Calculated properties

Task: estimate the r2SCAN0 result for NaCaP (P-62m, no. 189).
Answer: magnetization M 0.0 μ_B/atom

Q: What does DFT (r2SCAN) give for perovskite LaWN3?
A: The magnetization M is 0.0 μ_B/atom.

Task: estimate the r2SCAN+rVV10 result for Ag8Se (Cmmm, no. 65).
Answer: magnetization M 0.0 μ_B/atom

Task: estimate the DFT (r2SCAN) result for VMo2O6 (P42/mnm, no. 136).
Answer: magnetization M 0.0 μ_B/atom

Task: estimate the r2SCAN+rVV10 result for Y2SnSb (Cmcm, no. 63).
Answer: magnetization M 0.0 μ_B/atom

Task: estimate the r2SCAN+U result for PbCuF6 (P-1, no. 2).
Answer: magnetization M 0.0 μ_B/atom

Task: estimate the DFT (r2SCAN) result for K3GaF6 (Fm-3m).
Answer: magnetization M 0.0 μ_B/atom

Task: estimate the DFT (r2SCAN) result for CrWO4 (Cmmm, no. 65).
Answer: magnetization M 0.0 μ_B/atom

Q: What does DFT (r2SCAN) give for Mg2Ni3Si (R-3m)?
A: The magnetization M is 0.0 μ_B/atom.

Task: estimate the r2SCAN+rVV10 result for SrCu2Sn2 (C2/m, no. 12).
Answer: magnetization M 0.0 μ_B/atom

Task: estimate the DFT (r2SCAN) result for CaGa2Sb2O7 (R32, no. 155).
Answer: magnetization M 0.0 μ_B/atom

Q: What does r2SCAN+rVV10 give for Y2Rh3In5 (Cmc21, no. 36)?
A: The magnetization M is 0.0 μ_B/atom.

Q: What does r2SCAN+U give for wurtz-stannite Cu2MgSiS4?
A: The magnetization M is 0.0 μ_B/atom.

Task: estimate the r2SCAN+rVV10 result for CrSCl (Pmmn, no. 59) (remark: the magnetic order is undecided).
Answer: magnetization M 1.0 μ_B/atom

Task: estimate the DFT (r2SCAN) result for Ti4Ga5Al (P4/m).
Answer: magnetization M 0.0 μ_B/atom

Q: What does DFT (r2SCAN) give for double perovskite Ba2ScNbO6 (Fm-3m, no. 225)?
A: The magnetization M is 0.0 μ_B/atom.